Calculated properties

At the GGA-PBEsol level, the band of the Hf-O stretch of OH bonded to Hf (mixed with the motion of the slab's own bonds; the highest in wavenumber of 3 such; one mode per cell) at the reacting site before the step Hf-O-H* + GaMe3 → Hf-O-GaMe2* + CH4 (earlier: HfCl4 binds at O-H and loses Cl as HCl, then H2O replaces the grafted group's Cl with OH, releasing HCl (three times)) on hydroxylated α-cristobalite SiO$_2$(101) (single silanols, 4.9 OH/nm²) (lateral cell size 1.6 nm²) shows a d$_{avg}$ of the bonds involved in the stretching mode of 1.915 Å.